Simulation summary

## hexagonal Cu2SeTe [P-6m2]
GGA-PBE results
volume: 19.1 Å³ per atom

## Hf3SnO8 [Pm-3m]
GGA-PBEsol results
mean electron effective mass: 0.28 electron masses